Computed values

Q: What does r2SCAN give for ordered Hf0.5Ti0.5PdCuAl (space group P-4m2)?
A: The shortest Cu–Al bond length is 2.63 Å, the shortest Ti–Cu bond length is 2.63 Å, the shortest Pd–Al bond length is 2.64 Å, the shortest Ti–Pd bond length is 2.64 Å and the shortest Hf–Pd bond length is 2.72 Å.